Simulation summary

* (C3H3N3)2(I2) (P-1): HSE06 theoretical min. direct gap 3.58 eV
* Cd3CoO5 (P4/nmm): r²SCAN+U theoretical min. direct gap 1.09 eV
* MgMnO(BO3) (P21/c): r²SCAN+U+rVV10 theoretical min. direct gap 1.97 eV
* MnAlSi (I4mm): PBE theoretical min. direct gap 0.76 eV